Computed values

* Ba2Ca5Sr2 (space group C2/m): r2SCAN average partial charge on barium by Bader partitioning 0.26 e, average partial charge on strontium by Bader partitioning 0.63 e, average partial charge on calcium by Bader partitioning -0.36 e